{"compound": "Mg₅CuO₆", "space_group": "No. 12", "system": "silver atom occupying a copper lattice site (AgCu), 1 of 4 replaced", "method": "r2SCAN", "remark": "doubtful: a missing or small moment may come from starting with too little spin, or none", "net spin magnetisation per cell [μB]": 2}
{"compound": "BeZnSi₂P₄", "space_group": "No. 82", "system": "gallium atom occupying a zinc lattice site (GaZn), 1 of 4 replaced", "method": "r2SCAN", "cell parameter a [Å]": 5.245, "unit-cell edge length c [Å]": 10.31, "⟨dNN⟩ (dopant site, 4-fold coordination) [Å]": 2.353, "per-atom volume change ΔV/V0 [%]": -0.164}
{"compound": "Mn₃Rh", "space_group": "No. 221", "system": "(111) surface plane, 4.1 Å thick", "method": "WC", "DOS near EF (about ±0.2 eV) [states/eV per atom]": 1.453}
{"compound": "CaRuNiGa₂", "space_group": "No. 119", "system": "(100) surface plane, 8.3 Å thick", "method": "r2SCAN", "E_vac − EF [eV]": 4.0}
{"compound": "Hf₄ZrS₅Se₅", "space_group": "No. 8", "system": "bismuth atom occupying a selenium lattice site (BiSe) (site 5 of 5), 1 of 10 replaced", "method": "LDA", "remark": "doubtful: it includes the strain energy of another functional's geometry", "ΔE_sub [eV]": 2.4}
{"compound": "Ca₂AuGe₂", "space_group": "No. 12", "method": "optB88-vdW", "DOS near EF (about ±0.2 eV) [states/eV per atom]": 0.306}
{"compound": "Ba3SiO5", "space_group": "I4/mcm", "method": "HSE06", "theoretical largest spacing between adjacent energy levels near the Fermi level [eV]": 4.987, "theoretical occupied-unoccupied gap [eV]": 4.987}
{"compound": "BaSrPtZn", "space_group": "No. 160", "system": "potassium atom occupying a strontium lattice site (KSr), 1 of 7 replaced", "method": "HSE06", "DOS near EF (about ±0.4 eV) [states/eV per atom]": 0.557}
{"compound": "Ir₃Cu₂", "space_group": "No. 166", "system": "(0001) surface plane, 10.7 Å thick", "method": "BEEF-vdW", "E_vac − EF [eV]": 5.9}
{"compound": "W₂ZrMoS₈", "space_group": "No. 25", "method": "r2SCAN+rVV10", "theoretical band gap [eV]": 0.0}
{"compound": "Zn3GaO4", "space_group": "I-42m", "system": "neutral Ga-on-Zn antisite (site 1 of 2), 32-atom cell, from the pure elements", "method": "PET-MAD-S 1.6 (machine-learned potential)", "formation energy [eV]": 0.8}
{"compound": "PbBi3Fe3TiO12", "space_group": "P1", "system": "neutral Pb-on-Bi antisite (site 2 of 3), 40-atom cell, from the pure elements", "method": "LDA", "remark": "not the ground state; doubtful: it includes the strain energy of another functional's geometry", "formation energy [eV]": 0.3}
{"compound": "AuNiSb", "space_group": "No. 216", "system": "(110) surface plane, 6.4 Å thick", "method": "HSE06", "E_vac − EF [eV]": 4.7}
{"compound": "Sr₃TaGa₂O₉", "space_group": "No. 164", "system": "neutral vacant strontium site (VSr) (site 1 of 2), supercell size: 30 atoms", "method": "PBEsol", "DOS near EF (about ±0.4 eV) [states/eV per atom]": 0.626}
{"compound": "RbCa₂Cl₅", "space_group": "No. 71", "system": "neutral interstitial copper (Cuᵢ), supercell size: 32 atoms", "method": "r2SCAN", "net spin magnetisation per cell [μB]": 1, "largest local magnetic moment (spin contribution) [μB]": 0.121}
{"compound": "In₄N₃As", "space_group": "No. 156", "system": "neutral vacant nitrogen site (VN) (site 2 of 3), 32-site supercell, all Δμ = 0 relative to the elemental phases", "method": "r2SCAN+D3(BJ)-ATM", "formation energy [eV]": 1.8}